Calculated properties

crystal  space group  functional  remark  result
Fe9Si3O16  R3m  r2SCAN+U  the magnetic order is undecided  maximum atomic magnetic moment μ_max 3.92 μB; net magnetization 0.81 T; magnetic energy difference ΔE = E_other − EFM (lowest-energy other order) -72 meV per magnetic atom
AsPTe3  P1, triclinic  HSE06+D3  -  magnetization M 0.00 μB/atom
CsCl-type LiAu  Pm-3m  DFT (PBE)  -  volume 15.3 Å3/atom
AgBr2Cs2I  Cmc2_1, orthorhombic  HSEsol  -  magnetization M 0.00 μB/atom
CuF6Pd  P-1, triclinic  r2SCAN meta-GGA  -  calculated band gap Eg 0.16 eV
F2HNO4S2  P2_1, monoclinic  r2SCAN+D4  -  magnetization M 0.00 μB/atom
Cu3Si  I4/mmm, tetragonal  r2SCAN meta-GGA  -  volume 11.6 Å3/atom
Ga4Mn6Pt9  P4/mmm, tetragonal  r2SCAN meta-GGA  -  calculated density 13.62 g/cm³; cohesive energy Ec 4.99 eV/atom; density of states at the Fermi level 0.227 per eV per atom